When La2CdO2Se2 [P42/nmc] is calculated with r²SCAN+rVV10, the formation energy is -2.7 eV per atom.
When Rb₂PaWO₆ [Fm3̄m] is calculated with HSE06 hybrid DFT, the formation energy is -2.6 eV per atom.
When Be₆C₁₆N₃ [Cmmm] (no spin) is calculated with r2SCAN meta-GGA, the formation energy is 0.0 eV per atom.
When CeNiGa₂ [Cmmm] is calculated with r2SCAN meta-GGA, the formation energy is -0.6 eV per atom.
We ran r2SCAN meta-GGA on TiTa₄W₃ [Im3̄m] (no spin) and found that its formation energy is -0.1 eV per atom.
When TlVCl₃ [P6₃/mmc] is calculated with r2SCAN meta-GGA, the formation energy is -1.5 eV per atom.
We ran HSE06 hybrid DFT on BaAu2SnS4 [I222] and found that its formation energy is -0.8 eV per atom.
When ZnMnO₂ [Cm] is calculated with r²SCAN+U, the formation energy is -1.8 eV per atom.
We ran r²SCAN+rVV10 on Fe2NCl [Pna21] and found that its formation energy is -0.3 eV per atom.
We ran r2SCAN meta-GGA on GdB12 [Fm-3m] and found that its formation energy is -0.3 eV per atom.
We ran vdW-DF-cx on cubic double perovskite Cs₂BiInBr₆ and found that its formation energy is -1.2 eV per atom.
When PbCuMn₂O₆ [Cmmm] is calculated with r²SCAN+U, the formation energy is -1.5 eV per atom.